compound	space group	case	expt.	theory	remark	result
Al8Au4CaSi	P4mm, No. 99	neutral gold-site vacancy (V_Au) (site 3 of 4), 28 atoms per supercell	-	PBEsol	-	density of electronic states g(E) within roughly 0.4 eV on either side of the Fermi level 0.303 states/eV per atom
VNb5	C2/m, No. 12	-	-	PET-MAD-S 1.6 (machine-learned potential)	without LO-TO splitting	highest Γ-point phonon frequency 190 cm⁻¹
NiPd2Ti5Si8	Pm, No. 6	-	-	PET-OMat-S (machine-learned potential)	-	formation energy from the elements -0.54 eV atom⁻¹
Cu3AsS4	Pmn21, No. 31	copper-site mercury (Hg_Cu) (site 1 of 2), sublattice concentration 1/12	undoped Cu3AsS4 (enargite, Pmn21): band gap 1.28 eV	r2SCAN	-	calculated max. energy gap near EF 0.496 eV; calculated ε(lowest unoccupied) − ε(highest occupied) 0.000 eV
W2IrRh	I4/mmm	neutral W-on-Rh antisite, 32-atom cell, from the pure elements	-	r2SCAN	-	defect formation energy 1.60 eV
ordered Ge0.4Si0.6	I41, No. 80	neutral silicon-site vacancy (V_Si) (next to 2 Ge and 2 Si), 40 atoms per supercell	-	r2SCAN	-	average outward breathing displacement of the defect's nearest neighbours -0.283 Å; maximum host-atom displacement 0.441 Å
Cr5NaSe8	C2/m, No. 12	neutral selenium-site vacancy (V_Se) (site 4 of 4), 28-atom host supercell, chemical potentials taken from the elemental phases	-	SCAN+rVV10	doubtful: it includes the strain energy of another functional's geometry	defect formation energy 2.50 eV
YZnGe	P63/mmc	Ga substituting for Zn, 1 in 12	-	r2SCAN	-	density of electronic states g(E) within roughly 0.4 eV on either side of the Fermi level 0.245 states/eV per atom
Al3VZr2	R-3m, No. 166	neutral zirconium on the vanadium site (Zr_V), 24 atoms per supercell	-	PBEsol	-	average outward breathing displacement of the defect's nearest neighbours 0.093 Å; maximum host-atom displacement 0.101 Å
Ag2GeSiTe4	Fmm2, No. 42	-	-	optPBE-vdW	doubtful: it includes the strain energy of another functional's geometry	formation energy from the elements 0.01 eV atom⁻¹
Pb2SnTeO4Br2	Amm2, No. 38	-	-	PBEsol	-	harmonic average of the effective mass of holes over crystal directions 0.951 m_0; arithmetic mean of the Voigt and Reuss shear moduli 24.86 GPa; Young's modulus (Voigt–Reuss–Hill average) 63.92 GPa; maximum zone-centre phonon frequency ω_max of the modelled cell 580.8 cm⁻¹; Poisson's ratio (Voigt–Reuss–Hill average) 0.285; longitudinal sound velocity vl (polycrystalline) 3.325 km/s
BiCa4Te2I	I4/mmm, No. 139	-	-	LDA	-	calculated band gap 1.03 eV
AlCuIrZr	F-43m, No. 216	-	-	PBEsol	-	density of electronic states g(E) within roughly 0.2 eV on either side of the Fermi level 0.710 states/eV per atom; Fermi velocity averaged over the Fermi surface 3.427 10⁵ m/s; arithmetic mean of the Voigt and Reuss shear moduli 36.13 GPa; Young's modulus (Voigt–Reuss–Hill average) 101.6 GPa; elastic tensor component C11 212.2 GPa; elastic tensor component C12 164.9 GPa
ScLuB2O6	R-3, No. 148	neutral lutetium-site vacancy (V_Lu), 40-atom host supercell, chemical potentials taken from the elemental phases	-	PBEsol	-	defect formation energy 14.47 eV
Ti2TaW2N5	P3m1	neutral W-on-Ti antisite (site 1 of 2), 40-atom cell	-	r2SCAN	-	average outward breathing displacement of the defect's nearest neighbours -0.010 Å; maximum host-atom displacement 0.029 Å
Cu2RbCs3As2	Pm, No. 6	rubidium-site barium (Ba_Rb), sublattice concentration 1/4	-	mTASK	-	max. atomic spin moment ms 0.063 μ_B
AgYMg4	Pmma, No. 51	(001) slab, slab thickness = 15.3 Å	-	LDA	-	electron work function 2.92 eV
PbSn4Te5	C2/m	-	-	HSE06	-	calculated max. energy gap near EF 0.282 eV; calculated ε(lowest unoccupied) − ε(highest occupied) 0.282 eV
Cs2MgCdBi2	P-4m2	neutral Cs vacancy, 24-atom cell, from the pure elements	-	PBEsol	-	defect formation energy 1.56 eV
InNi5Te	P4/mmm, No. 123	neutral tellurium-site vacancy (V_Te), 28-atom host supercell, chemical potentials taken from the elemental phases	-	PBEsol	-	defect formation energy 3.42 eV
SnPd2Sr5	Fmmm, No. 69	-	-	WC	-	density of electronic states g(E) within roughly 0.4 eV on either side of the Fermi level 0.534 states/eV per atom
CuLaS2	Pnma, No. 62	(100) slab, slab thickness = 14.3 Å	-	r²SCAN+SOC	-	calculated lowest direct bandgap 2.060 eV
Au2BaO2	I41/amd, No. 141	neutral gold-site vacancy (V_Au), 30 atoms per supercell	-	LDA	-	calculated max. energy gap near EF 2.048 eV; calculated ε(lowest unoccupied) − ε(highest occupied) 0.000 eV
AlWTi2	P4/mmm, No. 123	(110) slab, slab thickness = 6.8 Å	-	r2SCAN	-	density of electronic states g(E) within roughly 0.2 eV on either side of the Fermi level 1.161 states/eV per atom
Cs3BAs2	C2/c, No. 15	-	-	PBEsol	-	arithmetic mean of the Voigt and Reuss shear moduli 6.45 GPa; Young's modulus (Voigt–Reuss–Hill average) 16.94 GPa; Poisson's ratio (Voigt–Reuss–Hill average) 0.313; longitudinal sound velocity vl (polycrystalline) 2.403 km/s; polycrystalline transverse sound velocity 1.253 km/s; elastic-constant Debye temperature TD 124.5 K
SnGa3Ag12	P4/mmm, No. 123	gallium-site lead (Pb_Ga) (site 2 of 2), sublattice concentration 1/6	-	LDA	-	density of electronic states g(E) within roughly 0.4 eV on either side of the Fermi level 0.314 states/eV per atom
chalcopyrite CdGeP2	I-42d	Nb substituting for Ge, 1 in 8	-	r²SCAN+D3(BJ)-ATM	doubtful: it includes the strain energy of another functional's geometry	ΔE_sub 0.14 eV
CrBaS3	P63/mmc, No. 194	(10-10) slab, slab thickness = 11.4 Å	-	HSE06	-	electron work function 4.50 eV
TlHgKTe	F-43m, No. 216	-	-	LAK	-	me* 0.38 m_0
IrRuTaMg	F-43m, No. 216	neutral tantalum on the ruthenium site (Ta_Ru), 32 atoms per supercell	-	PBEsol	doubtful: the moment doesn't fit the electron count, so bands are partly filled on this k-mesh	calculated ε(lowest unoccupied) − ε(highest occupied) 0.000 eV
Bi2PdSrO6	R3, No. 146	bismuth-site tellurium (Te_Bi) (site 2 of 2), sublattice concentration 1/8	-	DSH	-	total spin moment ms of the cell 1 μ_B
Pd3As	P1, No. 1	neutral arsenic on the palladium site (As_Pd) (14-fold site), 32 atoms per supercell	-	HSEsol	-	density of electronic states g(E) within roughly 0.4 eV on either side of the Fermi level 0.301 states/eV per atom